Computed values

We ran vdW-DF3-opt2 on AlGaPAs (I-4m2) (remark: doubtful: the cell and its end members may not have kept one structure) and found that its mixing energy relative to Al2PAs and Ga2PAs in the P4/mmm structure is 9.169 meV/atom. When Al1 As2 Ga3 P2 (I4/mmm, No. 139) is calculated with HSE06 (remark: doubtful: it includes the strain energy of another functional's geometry), the mixing energy relative to Al2PAs and Ga2PAs in the P4/mmm structure is 8.459 meV/atom.